the RPA on formation and cohesion (on r2SCAN's orbitals) gives OScTi [P4/nmm] (remark: from hcp Ti) a RPA formation energy of -2.04 eV atom⁻¹.
derived from the RPA on the spins' coupling (on r2SCAN+U's orbitals) gives inverse spinel Fe$_2$NiO$_4$ [Imma] an absolute RPA energy difference between the ferromagnetic state and the lowest-energy competing magnetic order of 204 meV per magnetic atom.
r2SCAN meta-GGA gives As$_2$Ba$_2$Ca$_2$O [I4/mmm] a density of 4.58 g/cm^3, an energy above the convex hull of competing phases of -63 meV atom⁻¹ and an atomization energy per atom of 4.37 eV atom⁻¹.
AFQMC on cohesion (with the RPA's size correction) gives CaCu$_2$S$_2$ [P-3m1] a cohesive energy from auxiliary-field quantum Monte Carlo of 4.082 eV atom⁻¹ and a fraction of the cohesive energy due to electron correlation of 41 %.
r2SCAN+U, quasi-harmonic to first order gives CaWO4 [I41/a] an α$_V$/3 (300 K, r2SCAN+U) of 11.9 ×10⁻⁶ K⁻¹, a mean α$_L$ (r²SCAN+U, 300–1000 K) of 13.2 ×10⁻⁶ K⁻¹, a Grüneisen γ (r²SCAN+U, 300 K) of 1.22 and a (∂p/∂T)_V (300 K, r2SCAN+U) of 2.91 MPa/K. Measurements on it find a linear thermal expansion coefficient of 14.1 10⁻⁶/K (scheelite, polycrystal, 298 to 1123 K, dilatometry) and a Grüneisen parameter of 1.13 (tetragonal, 295 K, Hill average of measured adiabatic single-crystal elastic constants).
r2SCAN meta-GGA predicts that chalcopyrite CuGaS$_2$ [I-42d] has a density of 4.41 g/cm^3, an energy above the convex hull of competing phases of -69 meV atom⁻¹ and an atomization energy per atom of 3.86 eV atom⁻¹. Experimentally, it has a density of 4.369 g/cm³ (single crystal).
r2SCAN, with a whole hole gives Ti4VGe3 [P-31m] (element: V, hole: whole) a X-ray absorption cross section at the first maximum of the vanadium K edge in the full-core-hole approximation of 0.0428 Mb.
HSE06 hybrid DFT gives SbTe$_2$Tl [R-3m] a theoretical energy band gap of 0.42 eV.
r2SCAN+U predicts that a (201)-oriented surface of F$_6$Mn$_2$Sr [Pnma] has a γ$_{surf}$ of 0.55 J/m2.
r2SCAN meta-GGA gives a (023)-oriented surface of BeC$_2$Nb$_4$ [Cmcm] a γ$_{surf}$ of 2.69 J/m2.
r2SCAN meta-GGA predicts that B$_2$CaLaPt$_8$ [P6/mmm] has a G-modulus of 70 GPa and a Young's modulus of 186 GPa.
HSE06 hybrid DFT gives NaAlTe2 [I4/mcm] a theoretical energy band gap of 2.02 eV.